DFT results

Task: estimate the r2SCAN+rVV10 result for F3 O1 Ru1 in I4/m.
Answer: formation enthalpy -1.69 eV/atom

Q: What does r2SCAN+U give for Ca3 Fe2 O5 in P1?
A: The formation enthalpy is -2.52 eV/atom.

Task: estimate the r2SCAN+U result for Fe1 Ge1 O3 in P1.
Answer: formation enthalpy -1.76 eV/atom

Task: estimate the GGA-PBE result for Er1 Rh1 Zn1 in Pnma.
Answer: formation enthalpy -0.74 eV/atom

Q: What does r2SCAN+U+rVV10 give for AgMnTiI6 in P312?
A: The formation enthalpy is -0.75 eV/atom.

Q: What does r2SCAN meta-GGA give for Han purple (BaCuSi2O6) in I4/mmm?
A: The formation enthalpy is -2.69 eV/atom.

Q: What does r2SCAN+U give for Ni2 O6 Ru1 Sc1 in R3?
A: The formation enthalpy is -1.87 eV/atom.

Task: estimate the GGA-PBE result for Gd1 Pt9 in Cmmm.
Answer: formation enthalpy -0.34 eV/atom

Q: What does r2SCAN meta-GGA give for K1 Lu1 P2 S6 in P21?
A: The formation enthalpy is -1.09 eV/atom.

Q: What does r2SCAN+rVV10 give for Gd1 K1 O2 in R-3m?
A: The formation enthalpy is -2.97 eV/atom.

Task: estimate the r2SCAN meta-GGA result for Cu2 O3 Sr1 in Cmmm.
Answer: formation enthalpy -1.54 eV/atom

Task: estimate the r2SCAN meta-GGA result for Hf3 Mo2 N3 in I4/mmm (ISPIN = 1).
Answer: formation enthalpy -1.48 eV/atom